amorphous InGaZnO4 with a surface OH density of 6.9 nm⁻², reaction O-H* + AlEt3 → O-AlEt2* + C2H6 (first ligand exchange), 1.16 nm² supercell
functional: RPBE//r²SCAN+rVV10
remark: not checked against measurements; one patch of a glass that a learned potential made
adsorption energy before reaction (negative if bound): -0.33 eV
reaction energy (from the separated reactants to the separated products): -2.31 eV
reaction energy (from the separated reactants to the adsorbed products, before desorption): -2.06 eV
desorption energy of the gaseous product: -0.24 eV

3C-GaP, H(i)-N(P) associate, charge +1, atom: P with 4 Ga at 2.29 to 2.40 Å, 3.4 Å from the defect
functional: DFT-r2SCAN
Bader charge of P (ground state): -0.79 e
change in the Bader charge of P (from the perfect crystal): 0.01 e